Simulation summary

compound & system & functional & remark & number of broken back bonds in the cell \\
\hline
H-terminated Si(100)-(2×1), one H per dimer atom, with 5.1 HF per nm² adsorbed & surface unit cell of 1.18 nm² & r2SCAN+rVV10 & a rebuilt layer, which a real surface needn't reach & 7 \\